DFT results

Formula & System & Method & Remark & Result \\
\hline
a free-standing (100) film of 6 cation layers cut from monoclinic (P21/c) Hf0.5Zr0.5O2 & Hf and Zr in alternate planes, with 1 × (O replaced by 2 F) on each face per 27 Å² cell & r2SCAN+rVV10 & the same calculation in HSE06 missed its lab check; the k-mesh can miss a band edge & ionization energy from the bulk VBM averaged over both surfaces 9.04 eV \\
vacuum-separated HfO2 (111) slab containing 10 cation planes and constructed from the non-centrosymmetric orthorhombic structure (space group Pca2_1) & P along c, adsorption of 1 OH⁻ on the P+ surface and 1 H⁺ on the P− surface per 45 Å² & one-shot HSE06 on r2SCAN+rVV10 orbitals and geometries & not checked against measurements; sensitive to the arrangement of H; the k-mesh can miss a band edge & IP of the P+ surface 7.29 eV; ionization potential (IP) of the negative polar face 6.45 eV; electron affinity E_vac − EC on the side with positive bound polarization charge 1.91 eV; electron affinity χ of the negatively poled surface 1.06 eV; calculated Eg (counting any surface states) 5.38 eV \\
antipolar Pbca ZrO2 (210) slab in vacuum (8 cation layers) & H2O adsorbed on both surfaces at 3 per 74 Å² each, indexed to lattice parameters 10.1, 5.3 and 5.1 Å & r2SCAN+rVV10 & not checked against measurements; sensitive to the arrangement of H; the k-mesh can miss a band edge & mean ionization potential (IP) of the top and bottom surfaces 6.30 eV; electron affinity referenced to the mean vacuum level of the two surfaces 2.20 eV; calculated Eg (counting any surface states) 4.10 eV \\